## Ti<sub>7</sub>Ni<sub>3</sub> [P6<sub>3</sub>mc]
r²SCAN results
shear modulus G: 37 GPa
Young's modulus (Y): 101 GPa

## BaNi<sub>3</sub>V<sub>2</sub>O<sub>8</sub>(OH)<sub>2</sub> [R-3m]
r2SCAN+U results
shear modulus G: 41 GPa
Young's modulus (Y): 108 GPa

## RbHTeO<sub>3</sub> [P-1]
r²SCAN results
shear modulus G: 7 GPa
Young's modulus (Y): 18 GPa

## MgVO3 [Pnma]
r2SCAN+U results
shear modulus G: 115 GPa
Young's modulus (Y): 290 GPa

## CuCdVO<sub>4</sub> [Cmcm]
r²SCAN results
shear modulus G: 36 GPa
Young's modulus (Y): 97 GPa

## Rb<sub>2</sub>Pb<sub>2</sub>S<sub>3</sub> [I2<sub>1</sub>3]
r2SCAN+rVV10 results
shear modulus G: 2 GPa
Young's modulus (Y): 6 GPa

## FeCoB2 [P21/m]
r²SCAN results
shear modulus G: 158 GPa
Young's modulus (Y): 396 GPa

## Sc<sub>12</sub>Co<sub>6</sub>Al [Im-3]
r²SCAN results
shear modulus G: 41 GPa
Young's modulus (Y): 104 GPa

## CaPd<sub>3</sub>Si<sub>2</sub> [C2/m]
r²SCAN results
shear modulus G: 52 GPa
Young's modulus (Y): 137 GPa

## Mg2Pt [I4/mcm]
r²SCAN results
shear modulus G: 43 GPa
Young's modulus (Y): 109 GPa

## Ag<sub>2</sub>SiS<sub>3</sub> [P2<sub>1</sub>/c]
r2SCAN+rVV10 results
shear modulus G: 15 GPa
Young's modulus (Y): 40 GPa

## cubic columbium carbide
r²SCAN results
shear modulus G: 215 GPa
Young's modulus (Y): 524 GPa
observed: shear modulus = 167 GPa (average shear modulus), Young's modulus = 580 GPa

## Ti<sub>4</sub>GaC<sub>2</sub> [Cmcm]
r²SCAN results
shear modulus G: 121 GPa
Young's modulus (Y): 296 GPa

## BeCdGe2P4 [I-4]
r²SCAN results
shear modulus G: 51 GPa
Young's modulus (Y): 127 GPa

## CaMg3(CO3)4 [R32]
r²SCAN results
shear modulus G: 47 GPa
Young's modulus (Y): 124 GPa

## TiTa2B2 [P4/mbm]
r²SCAN results
shear modulus G: 178 GPa
Young's modulus (Y): 431 GPa

## FePSe [P21/c]
r²SCAN results
shear modulus G: 126 GPa
Young's modulus (Y): 293 GPa

## C<sub>3</sub>N<sub>3</sub>F<sub>3</sub> [C2/c]
r2SCAN+D4 results
shear modulus G: 4 GPa
Young's modulus (Y): 10 GPa

## ScGaTe<sub>3</sub> [Cmc2<sub>1</sub>]
r2SCAN+rVV10 results
shear modulus G: 16 GPa
Young's modulus (Y): 41 GPa

## LiCaP3O9 [P-1]
r2SCAN+rVV10 results
shear modulus G: 35 GPa
Young's modulus (Y): 87 GPa

## BaSr<sub>3</sub>Si<sub>4</sub>O<sub>12</sub> [C2]
r²SCAN results
shear modulus G: 41 GPa
Young's modulus (Y): 107 GPa

## LaRhGe [Pnma]
r²SCAN results
shear modulus G: 50 GPa
Young's modulus (Y): 128 GPa

## paraelectric antimony sulphoiodide
r2SCAN+rVV10 results
shear modulus G: 12 GPa
Young's modulus (Y): 31 GPa

## Mg<sub>5</sub>Se<sub>4</sub>S [Immm]
r²SCAN results
shear modulus G: 48 GPa
Young's modulus (Y): 117 GPa

## perovskite holmium orthochromite
r²SCAN results
shear modulus G: 108 GPa
Young's modulus (Y): 277 GPa

## Ti<sub>2</sub>VO<sub>5</sub> [Cmcm]
r2SCAN+U results
shear modulus G: 74 GPa
Young's modulus (Y): 197 GPa

## TmCoSi2 [Cmcm]
r²SCAN results
shear modulus G: 64 GPa
Young's modulus (Y): 167 GPa

## sigma-Ta<sub>2</sub>Al [P4<sub>2</sub>/mnm]
r²SCAN results
shear modulus G: 107 GPa
Young's modulus (Y): 270 GPa

## Co4H [P-3m1]
r²SCAN results
shear modulus G: 102 GPa
Young's modulus (Y): 264 GPa

## Re2SeS3 [P-1]
r²SCAN results
shear modulus G: 28 GPa
Young's modulus (Y): 69 GPa

## YFe<sub>4</sub>Al<sub>8</sub> [I4/mmm]
r²SCAN results
shear modulus G: 89 GPa
Young's modulus (Y): 213 GPa

## iron monoaluminide (FeAl) [P4/mmm]
r²SCAN results
shear modulus G: 56.8 GPa
Young's modulus (Y): 146 GPa
observed: FeAl (B2, Pm-3m): Young's modulus = 261 GPa